Computed values

Bi2Ti4O11 (bismuth tetratitanate) (space group C2/m), ε_biax = +1% in the (001) plane | DD-r2SCANH | calculated smallest direct gap 4.304 eV
Ba1 Mg1 O1 S1 (space group P63mc) | r2SCAN+D3(BJ)-ATM | conduction-band effective mass 0.32 m_e
Ac1 H1 Na1 Sb1 (space group P-6m2), [0001] axis strained uniaxially by -1% | r2SCAN | lowest zone-center optical phonon frequency (negative if imaginary) 72.55 1/cm
Au1 Ca1 Sb1 Sr1 (space group F-43m) | r2SCAN | conduction-band effective mass 0.17 m_e
Al1 Ta1 Zr4 (space group Amm2) | AM05 (remark: doubtful: it includes the strain energy of another functional's geometry) | E_f -0.09 eV/atom
La1 Li2 S3 (space group P-3m1) | PET-OMat-S (machine-learned potential) (remark: without LO-TO splitting) | highest Γ-point phonon frequency 251 1/cm
Br4 Na2 Pb1 (space group Cmmm) | MS2 (remark: doubtful: it includes the strain energy of another functional's geometry) | E_f -1.40 eV/atom
Zn3STe2 (space group C222) | PBEsol | directional harmonic mean hole mass ⟨1/m_h*⟩⁻¹ 0.332 m_e | arithmetic mean of the Voigt and Reuss shear moduli 31.39 GPa | modulus of elasticity (Hill average) 80.88 GPa | isotropic Poisson ratio (VRH) 0.288 | speed of sound (longitudinal, polycrystalline) 4.202 km s⁻¹